Computed values

| Formula | Theory | Distance to the nearest Co atom at the step's foot [angstrom] | q_Bader at the step foot [e] | Hirshfeld spin moment, absolute value, at the step's foot [Bohr magnetons] |
|---|---|---|---|---|
| single Au adatom at a close-packed step of fcc Co(100) | RPBE | 2.65 | -0.44 | 0.08 |